Computed values

Compound  Space group  System  Theory  Remark  Result
(0001) surface of β-Si₃N₄ terminated by NH₂ (6.0 nm⁻²) and NH (6.0 nm⁻²)  -  etch step (*N)2(*NH)SiBr + HF(g) + H2O(g) → (*N)2SiBrF···*NH2 + H2O(g) (HF adding across the Si-N back bond (to *NH), with H2O as the proton's relay), 1.50 nm² supercell  r2SCAN+rVV10  other bonds change too; the product isn't quite the equation's  ZPE contribution to the overall reaction energy (reactants and products both separated) 0.13 eV
Si₄O₅N₂/Si(001)  -  Si dangling bond (backed by three Si, a model of the Pb1 centre) with P in place of the Si near the interface, at a depth of 1.1 Å in the Si from interface 2  r2SCAN  one site in one model; not checked against measurements  passivation reaction energy (negative if exothermic) exchanging atoms with black P and Si (Fermi level at mid-gap of Si) -1.47 eV
short-circuited metal-ferroelectric-metal capacitor of P4mm BaTiO₃(001) with RuO₂-terminated SrRuO₃(001) as the metal  -  17-cation-layer film, BaO termination, biaxial epitaxial strain of -1%, SrRuO₃ (cubic perovskite) strained to the film lattice, abrupt monodomain model  r2SCAN+rVV10  not checked against measurements  ε_zz at the film center (relative to bulk at the same in-plane lattice) -1.2 %; mean out-of-plane polar cation–anion displacement δ_z in the bulk crystal 0.17 Å
[Ge(H₂O)₄]²⁺ in aqueous solution  -  distorted seesaw, singlet  ωB97M-V/SMD//B3LYP-D4 with no outer waters  -  minimum germanium–water Wiberg bond index 0.32; highest WBI among the Ge–H2O bonds 0.49
diamond cubic Si  -  Reᵢ, charge -1, spin 1, about Td symmetry, nucleus: Si with 4 Si at 2.35 to 2.36 Å, 8.17 Å from the atom with the most spin, mean of 12 alike  r2SCAN on HSE06 geometries  sensitive to the k-mesh; the isotropic part lacks core polarization  Si-29 contact hyperfine constant -3.63 MHz; axial component b of the ²⁹Si hyperfine tensor (A∥ = a + 2b) -0.25 MHz
InGaZnO₄ (amorphous, low density, 5.24 g/cm³)  -  O atom (bonded to 1 Ga and 2 Zn; 3.21 Å from the defect) at an O vacancy (charge 0; the missing O was bonded to 2 Ga and 1 Zn; nearest metals Ga at 1.6 Å, Ga at 1.7 Å, Zn at 2.6 Å, Ga at 3.3 Å and Zn at 3.5 Å)  r2SCAN  such values missed their lab check; a learned potential made the glass  ¹⁷O quadrupole coupling constant (C_Q) 4.50 MHz; asymmetry η_Q of the quadrupole coupling tensor 0.09
RhSi  Pnma, no. 62  (201) facet, outer planes as cut: Rh/Rh/Si/Si at depths of 0.0/0.2/0.3/1.2 Å, axes: 5.6 × 3.1 × 6.4 Å  rev-vdW-DF2  not checked against measurements  surface energy per unit area (at mid-range chemical potentials) 2.68 J/m^2; surface energy per unit area (Si-poor limit) 2.49 J/m^2; surface energy per unit area (Si-rich limit) 2.87 J/m^2
Cu₃P  P3̄m1, no. 164  DFT-r2SCAN optimised crystal structure  r2SCAN  the lattice has imaginary phonons at 295 K in one or more functionals  Sharvin conductance per unit area through the (0001) plane 0.451 ×10¹⁵ S/m²; Sharvin conductance per unit area through the (101̄0) plane 0.575 ×10¹⁵ S/m²; Sharvin conductance per unit area through the (112̄0) plane 0.566 ×10¹⁵ S/m²; Sharvin conductance per unit area through the (101̄1) plane 0.575 ×10¹⁵ S/m²
interstitial hydrogen in amorphous indium gallium zinc oxide (In:Ga:Zn = 2:1:1)  -  site average, O bonded to 3×In + 1×Zn  r2SCAN  a learned potential made the glass; not checked against measurements  relative site energy versus the average O site (q = +1) 0.02 eV
monoclinic HfO2  P21/c  N on O's site next to N on O's site, charge +3, spin 1/2, on the O site with 3 Hf at a mean 2.08 Å and the O site with 3 Hf at a mean 2.08 Å, about C1 symmetry, nucleus: O with 4 Hf at 2.14 to 2.24 Å, 2.6 Å from the atom with the most spin  HSE06  -  ¹⁷O A_iso -2.84 MHz; ¹⁷O anisotropic HFCC A_aniso (A∥ = A_iso + 2A_aniso) -1.43 MHz; ¹⁷O quadrupole coupling constant -0.93 MHz; asymmetry of the EFG tensor 0.11; spin-up minus spin-down electron count in the atom's Voronoi cell 0.010 electrons; PAW-sphere p spin population of the atom 0.005 electrons
(Al, Sb) co-doped anatase TiO₂ (2 Al_Ti + 2 Sb_Ti in 8 f.u.)  -  lowest in energy of the arrangements tried, relaxed to σ_ij = 0, C2/m space group  r2SCAN+rVV10  not checked against measurements  effective number of neighbours coordinating aluminum 5.9; greatest distance of any Al atom from its ideal site 0.06 Å; ⟨Sb–X⟩ bond length 1.972 Å; shortest Sb–ligand distance 1.930 Å; effective number of neighbours coordinating antimony 6; greatest distance of any Sb atom from its ideal site 0.06 Å
the reaction HF* → F* + H* on Si/Ti-terminated C54-TiSi2(131) (axes a < b < c)  -  -  optB88-vdW//rev-vdW-DF2  the same calculation in rev-vdW-DF2 missed its lab check  forward barrier E_a,fwd, referenced to the adsorbed reactant 0.00 eV; transition-state energy relative to the gas-phase reactant -0.82 eV
the (21-33) twin boundary in WC-type WC  -  -  PBEsol  not checked against measurements  work of separation of the interface 5.06 J/m^2
an isolated pair of neutral Cr and Ta atoms  -  lowest electronic state found, relative to the separate atoms  scalar-relativistic LDA  not checked against measurements  pair potential V(r) at r = 0.7 Å 643.1 eV; pair potential V(r) at r = 0.8 Å 357.1 eV; pair potential V(r) at r = 0.9 Å 201.6 eV
ordered Hf₀.₅Zr₀.₅O₂  Pc, no. 7  interstitial germanium diffusion, an ordered alloy, path: the lowest for long-range travel along one line, charge +4  PBEsol  a rival form or path lies close; not checked against measurements  volume of migration, defined as +∂E_m/∂p -2.4 Å3; biaxial strain sensitivity of the activation energy for migration, (001) plane, tension positive 73 meV/%; strain sensitivity of the diffusion (migration) barrier, ∂E_m/∂ε, uniaxial stress along [100], tension positive 21 meV/%
adsorbate-free Pt (111) facet  -  C atom (in C10H9Ru; bonded to H, 2 C and Ru; one of 9 alike) of the adsorbed product of the step RuCp2 → C10H9Ru* + H* (RuCp2 dissociates at a C-H bond of a ring), coverage = 0.94/nm2  r2SCAN ΔSCF on r2SCAN+rVV10 geometries  not checked against measurements; the program warned about the relaxation's electronic state; the product may have lower forms  initial-state part of the C 1s shift (relative to C bonded to H, 2 C and Ru in gaseous RuCp2, after adding the adsorbate-free surface's work function) 2.44 eV
hexagonal B₂Mg  -  DFT-r2SCAN optimised crystal structure  LAK  -  a-axis ρ₀λ figure of merit in the constant-mean-free-path approximation 8.79 ×10⁻¹⁶ Ω m²; ρλ along the c axis at constant λ 10.9 ×10⁻¹⁶ Ω m²; ρ×λ figure of merit (constant mean free path, from the isotropic average of the conductivity tensor) 9.40 ×10⁻¹⁶ Ω m²
pair of neutral V and Cu atoms in vacuum  -  in the lowest electronic state located  scalar-relativistic r2SCAN  -  highest occupied molecular orbital energy at a separation of 0.5 Å -3.92 eV; highest occupied molecular orbital energy at a separation of 0.6 Å -2.99 eV; highest occupied molecular orbital energy at a separation of 0.7 Å -4.20 eV; highest occupied molecular orbital energy at a separation of 0.8 Å -4.22 eV; highest occupied molecular orbital energy at a separation of 0.9 Å -4.22 eV; highest occupied molecular orbital energy at a separation of 1 Å -4.12 eV
alpha-Al2O3  R-3c  interstitial C, charge +3, spin 1/2, about C1 symmetry, nucleus: Al with 6 O at 1.75 to 2.17 Å, 2.43 Å from the atom with the most spin  HSE06  a lower, rearranged state exists  quadrupole coupling constant C_Q(²⁷Al) 4.20 MHz; asymmetry of the EFG tensor 0.86; spin-up minus spin-down electron count in the atom's Voronoi cell 0.006 electrons; s-orbital spin population in the atom's PAW sphere 0.002 electrons; PAW-sphere p spin population of the atom 0.002 electrons
gas-phase protolysis Ir(EtCp)(cod) + HCl → Ir(cod)Cl + EtCpH  -  EtCpH: 1-ethylcyclopentadiene, cod: 1,5-cyclooctadiene  PW6B95-D3(BJ)//ωB97X-D3(BJ)  the same calculation in ωB97M-V missed its lab check on transition metals' reaction enthalpies  ΔH of reaction at 298 K 105.3 kJ/mol
zinc-blende GaAs  F-43m  Pt on Ga's site, net spin 2 μB at charge +1 and 3 μB at charge 0  r2SCAN + one-dimensional multiphonon theory with HSE06 coupling  the spin is unsure; from an extrapolated curve; such values missed their lab check badly, and real capture can be far faster  hole-capture cross section of the 0 charge state at 300 K, direct multiphonon process 1.8e-14 cm²
PH₃(ads) on Cu(111)  -  -  detailed balance with unit sticking on r2SCAN+rVV10//rev-vdW-DF2  the same calculation in rev-vdW-DF2 missed its lab check on binding energies  base-10 logarithm of the desorption rate constant in s⁻¹ at 200 °C 5.2; base-10 logarithm of the desorption rate constant in s⁻¹ at 300 °C 6.8; base-10 logarithm of the desorption rate constant in s⁻¹ at 400 °C 7.9
the reaction Al(CH3)3Cl* → Al(CH3)2Cl* + CH3* on Al/Co-terminated CoAl(110)  -  -  RPBE//rev-vdW-DF2  this method puts whole depositions too far uphill  Δ_rE for separately adsorbed species -0.81 eV
layered hexagonal GaN alloyed with Gd (16.7% of the cation sublattice), flat layers imposed  -  in-plane cell vectors of the wurtzite phase's (0001) plane scaled by -1% biaxial strain, one special quasi-random Ga₄₀Gd₈N₄₈ cell  HSE06 on r2SCAN+rVV10 geometries  this method missed its lab check; 4f levels left out  calculated energy gap (counting any defect levels) 2.80 eV
layered hexagonal AlN alloyed with Lu (16.7% of the cation sublattice), flat layers imposed  -  in-plane cell vectors of the wurtzite phase's (0001) plane scaled by +3% biaxial strain, one special quasi-random Al₄₀Lu₈N₄₈ cell  r2SCAN+rVV10  -  mean Bader charge on Al atoms 2.52 e; mean Bader charge on Lu atoms 1.91 e; mean Bader charge on N atoms -2.42 e
bare W(110)  -  surface W atom (bonded to H and 10 W; level with the adsorbate-free surface's top heavy atom; one of 2 alike) beside reacted SiHMe3 (split into C3H9Si (on W) and H (on W)), coverage 0.88 per nm²  r2SCAN on r2SCAN+rVV10 geometries  other products may be lower  ground-state QTAIM charge of W 0.06 e; net Bader charge of the core-ionized tungsten atom, core-hole charge included -0.51 e
Al-substituted polar orthorhombic HfO₂ with Al on 12.5% of cation sites and 3.12% of the O sites vacant to compensate it  -  film orientation (001), 0% biaxial strain, Hf₂₈Al₄O₆₂ simulation cell, one quasi-random structure  r2SCAN+rVV10  a more distorted form of the stress-free polar phase is lower  effective number of nearest neighbors of Al 5.0; mean interatomic distance from Al to its bonded neighbors 1.887 Å; effective number of nearest neighbors of Hf 6.3; mean interatomic distance from Hf to its bonded neighbors 2.113 Å; effective number of nearest neighbors of O 3.1; mean interatomic distance from O to its bonded neighbors 2.078 Å
gaseous Ni(cyclo[C(CHCH3)CHCHCHCH])(EtCp)  -  -  ωB97X-D3(BJ)  -  dipole moment 0.95 D
CoSi  P2₁3, no. 198  unsupported 0.22-nm-thick nanosheet with (100) faces, made, 4 atomic layers thick, both Co/Si surface layers 0.87 Å above the subsurface Co/Si layer as cut  PBEsol on rescaled r2SCAN geometries  the relaxation wasn't fully converged; functionals differ widely on its moments  maximum atomic magnetic moment 0.56 Bohr magnetons; minimum local magnetic moment (negative if antiparallel to the largest) -0.02 Bohr magnetons; signed sum of atomic magnetic moments in the 4-atom cell 1.08 Bohr magnetons
a 5-atom In cluster on bare TiN(100)  -  lowest flat-lying form  r2SCAN+rVV10  -  shortest In-In distance in the cluster 3.06 Å; shortest bond length to surface N 2.36 Å; cluster charge by Bader (QTAIM) partitioning 0.14 e; net Hirshfeld spin moment of the cluster 0.0 Bohr magnetons; E_adh, frozen free-cluster reference (positive = bound) 6.20 eV
NiSi  Pnma, no. 62  vacancy-mediated silver diffusion, at a Si lattice site with a paired Si vacancy, cell axes ordered b < a < c  optB86b-vdW on r2SCAN geometries  not checked against measurements  E_b(solute–vacancy), with E_b > 0 for attraction -0.06 eV
tetragonal P42/nmc Hf₀.₅Zr₀.₅O₂ with Gd substituting 12.5% of the cation sites and charge-compensating vacancies on 3.12% of the O sites  -  film constrained in plane to the (001) net of the polar phase, biaxially strained by -2%, own lowest-energy orientation, alloy modeled by one Hf₁₄Zr₁₄Gd₄O₆₂ SQS  r2SCAN+rVV10  the tetragonal cell is distorted, and is tetragonal only on average; nearer to cubic than to tetragonal  cell volume normalized per cation site 33.42 Å3; mean of the two in-plane normal stresses (positive in tension) -5.2 GPa